Computed values

Within r2SCAN+rVV10, Cs5As2Br12 (space group R-3m) is found to have a band centre from the Fermi level (filled shells, Br 4p) of -1.69 eV.

Within r2SCAN+rVV10, tetragonal Cu2InSnSe4 (space group #121) is found to have a band centre from the Fermi level (filled shells, Sn 5s) of -7.03 eV, an electrons per atom (filled shells, Sn 5p) of 1.8, an electrons per atom (filled shells, Se 4p) of 4.6 and a band centre from the Fermi level (filled shells, Se 4p) of -4.13 eV.

KRhUS3 (space group Cmcm) was studied in r2SCAN, where its band centre from the Fermi level (filled shells, U 5f) equals -1.11 eV, its electrons per atom (filled shells, S 3p) equals 4.4 and its band centre from the Fermi level (filled shells, S 3p) equals -3.65 eV.

Within r2SCAN+rVV10, rhombohedral La8GeBi3Te4 (space group #166) is found to have a band centre from the Fermi level (filled shells, Ge 4p) of -1.47 eV, an electrons per atom (filled shells, Bi 6s) of 1.5, a band centre from the Fermi level (filled shells, Bi 6s) of -10.82 eV, an electrons per atom (filled shells, Bi 6p) of 3.7, a band centre from the Fermi level (filled shells, Bi 6p) of -2.27 eV and an electrons per atom (filled shells, Te 5s) of 1.6.